DFT results

When the recoil ejection of RuCl from the surface of ruthenium (0001) (clean starting surface, added chlorine coverage 7.9 nm⁻²) (kick along the outward normal to the group fragment of 1 Ru and 1 Cl as a whole with ligands that it shared with its neighbours, which has 9 Ru-Ru, 2 Ru-Cl and 2 Cl-Ru bonds to the surface and whose Ru lies 2.09 Å below the highest atom, 0.76 nm² cell at 0 K) is calculated with r2SCAN molecular dynamics (remark: not checked against measurements), the outward kinetic energy left to the fragment of 1 Ru and 1 Cl once it has escaped (estimated after a recoil of 10.08 eV) is 0.52 eV and the outward kinetic energy left to the fragment of 1 Ru and 1 Cl once it has escaped (estimated after a recoil of 11.55 eV) is 2.14 eV.